First-principles data

formula; symmetry; system; functional; remark; result
HfTi2NbO8; Imm2; -; DFT (r2SCAN); -; "D(E) averaged from about 0.4 eV below to about 0.4 eV above EF 0.352 states/eV per atom; electron spin polarization in an energy window around EF 61.54 %; highest spin magnetic moment among all atomic sites 0.350 Bohr magnetons"
CdHgZn2S4; Cm; -; MACE-MPA-0 (machine-learned potential); -; bulk modulus K 57 GPa
SiGe; Pmna; +1.5% shear strain between [100] and [010]; PW91; -; calculated direct gap Eg,dir 0.552 eV
AlSb; F-43m; -; DFT-LDA; -; ΔE relative to P1 -271.1 meV atom⁻¹
LiZr2S4; C2/m; -; PET-OMat-S (machine-learned potential); -; "Hill shear modulus 27.29 GPa; VRH-averaged elastic modulus E 67.62 GPa; Poisson's ratio (Voigt–Reuss–Hill average) 0.239; polycrystalline P-wave velocity 4.664 km s⁻¹; shear sound speed (polycrystalline) 2.732 km s⁻¹; Debye temperature ΘD from the average sound velocity 328.9 K"
Mg2TlGaI8; Cmmm; -; SevenNet-0 (machine-learned potential); "doubtful: it relaxed to a cell whose proportions differ from the given one's by over 8%; without LO-TO splitting"; top zone-centre optical mode 220 cm^-1
ZrTi3N4; Pm-3m; +2% [001] uniaxial strain; revPBE; -; mean atomic volume 10.6 Å^3/atom
Ta3TiSi8; C222; -; LAK; -; calculated band-gap energy 0.00 eV